ZrRuF$_{8}$ in #15; r2SCAN+rVV10; volume: 14 Å³ per atom
MoMn3AlAs4 in Cm; r2SCAN+rVV10 (remark: the magnetic order is undecided); net moment: 0.0 μB per atom
MnCoAl2 in P4/mmm; r2SCAN; energy of formation: -0.4 eV per atom
Cr$_{6}$SbSe$_{5}$ in #189; r2SCAN+rVV10; lead of the lowest order, collinear or not, over parallel spins: 0.0 meV per magnetic atom